DFT results

VPt2Se6 (C2/m), sheet, 1 layer / PBE+D3(BJ) / mean distance to the nearest neighbour: 2.515 Å / height between the outermost atoms: 2.961 Å / lattice constant a: 3.597 Å / lattice constant b: 18.61 Å
ZrGe<sub>3</sub>O<sub>8</sub> (Immm), Bi-on-Ge substitution (Bi<sub>Ge</sub>) (site 2 of 2), site fraction 1/6 / PBEsol / substitution energy: 3.30 eV
TiTaSi<sub>4</sub> (F222), neutral Ti antisite on the Ta site (Ti<sub>Ta</sub>), supercell of 36 atoms / WC / density of states within about 0.4 eV of the Fermi level: 0.279 states/eV per atom
(11-20) ordered Ga<sub>0.75</sub>Al<sub>0.25</sub>As surface (P3m1), slab thickness = 6.1 Å / PBE / theoretical band gap: 0.91 eV; vs measured: Ga0.75Al0.25As (alloy, F-43m): band gap = 1.81 eV (film, 300 K, direct, reflectivity)